Simulation summary

Crystal; System; Functional; Remark; Average absolute ¹⁷O quadrupole coupling constant C_Q for 8 sites [MHz]; ¹⁷O C_Q magnitude (min of 8 sites) [MHz]; ¹⁷O C_Q magnitude (max of 8 sites) [MHz]; 1σ spread in the magnitude of C_Q(¹⁷O) across 8 sites [MHz]
reduced-density amorphous InGaZnO4 (ρ = 4.75 g cm⁻³); O atom (of those within 4 Å) whose 1s level changes most at an O vacancy holding two H (charge 0); LAK on r²SCAN geometries; "such values missed their lab check; a learned potential made the glass"; 3.76; 2.18; 4.90; 1.06